Computed values

hexagonal Ru₂TiSn in P6₃/mmc, No. 194 | Boltzmann equation in r²SCAN+rVV10 | ratio of coherence conductivity κc to total lattice thermal conductivity κL at 300 K (BTE with the r2SCAN functional): 5.42 % | mean fractional phonon linewidth at T = 300 K from r²SCAN Boltzmann transport calculations: 3.03 %
trigonal K₃NaBe₂F₈ in P-3m1, No. 164, (0001) facet | r²SCAN | ionization potential: 8.0 eV
Li2Ti3Pd2AuIn3 in I-4m2 | HSEsol | formation energy: -0.5 eV per atom
monoclinic BaS₂ (barium disulfide) in C2/c, No. 15 | r²SCAN | compression modulus: 38 GPa
orthorhombic HfWRe₂N₆ in Amm2, No. 38, temperature: 300 | HSE06 (remark: k-mesh untested) | largest eigenvalue of the κl tensor at 300 K (HSE06 + BTE): 66.74 W/mK | directionally averaged lattice thermal conductivity κL of the isotopically pure crystal at 300 K from the HSE06 phonon BTE: 55.64 W/mK | lattice thermal conductivity along the a axis at 300 K from the Boltzmann transport equation with HSE06: 25.21 W/mK | lattice contribution to the thermal conductivity along b at 300 K (Boltzmann transport, HSE06 hybrid functional): 66.74 W/mK | lattice thermal conductivity along the c axis at 300 K (BTE, HSE06): 66.00 W/mK
Ac4Si3 in I-43d | r²SCAN | formation energy: -0.7 eV per atom
orthorhombic NiMn₂N₃ in Immm, No. 71 | r²SCAN | compression modulus: 234 GPa
tetragonal SmPd₅Ag₂ in I4/mmm, No. 139 | phonons alone in PBEsol, at 300 K | electron mean free path at 300 K: 24.0 nm
tetragonal TiGe₂O₆ in P4₂/mnm, No. 136 | r²SCAN | calculated VBM–CBM gap: 1.9 eV
monoclinic Ga₂Se₅ in C2, No. 5 | r²SCAN+rVV10 | ρ: 5.03 g/cc | energy of cohesion: 3.26 eV per atom
monoclinic BaSiC in P2, No. 3 | HSE06 | calculated VBM–CBM gap: 1.1 eV
anti-CdI2-type tantalum hemicarbide | r²SCAN | magnetic moment per atom: 0.0 μB/atom